Simulation summary

Compound  Symmetry  measured  Method  Result
rhombohedral GeSe  No. 160  -  PBE  Hill shear modulus 25.22 GPa; Hill-averaged Young's modulus 61.49 GPa; elastic stiffness coefficient c<sub>11</sub> 98.29 GPa; elastic stiffness coefficient c<sub>12</sub> 23.95 GPa; elastic stiffness coefficient c<sub>13</sub> 21.68 GPa
SrAg<sub>2</sub>Ga  No. 166  -  PET-OMat-S (machine-learned potential)  Hill shear modulus 16.59 GPa; Hill-averaged Young's modulus 43.94 GPa; elastic stiffness coefficient c<sub>11</sub> 87.13 GPa; elastic stiffness coefficient c<sub>12</sub> 43.59 GPa; elastic stiffness coefficient c<sub>13</sub> 18.79 GPa; elastic stiffness coefficient c<sub>33</sub> 56.20 GPa
α-Ge  -  shear modulus = 55 GPa (polycrystal, 298 K), Young's modulus = 133 GPa (polycrystal, 298 K), C11 = 128.5 GPa (300 K), C12 = 48.3 GPa (diamond, 300 K), C44 = 67.1 GPa (diamond structure)  r2SCAN  Hill shear modulus 54.09 GPa; Hill-averaged Young's modulus 129.4 GPa; elastic stiffness coefficient c<sub>11</sub> 125.3 GPa; elastic stiffness coefficient c<sub>12</sub> 43.84 GPa; elastic stiffness coefficient c<sub>44</sub> 65.39 GPa
MoPdSi  No. 216  -  MACE-MPA-0 (machine-learned potential)  Hill shear modulus 46.19 GPa; Hill-averaged Young's modulus 127.7 GPa; elastic stiffness coefficient c<sub>11</sub> 238.4 GPa; elastic stiffness coefficient c<sub>12</sub> 152.6 GPa; elastic stiffness coefficient c<sub>44</sub> 48.53 GPa; VRH Poisson's ratio 0.383